Si(SO4)2 (C2/c) was studied in r2SCAN+rVV10, where its K_0 equals 23 GPa.
hexagonal AcHgTl (P6_3mc) was studied in r2SCAN+rVV10, where its theoretical density equals 11.65 g/cm³, its energy relative to competing phases equals -33 meV per atom, its atomization energy per atom equals 2.89 eV atom⁻¹ and its DOS at the Fermi level equals 0.06 per eV per atom.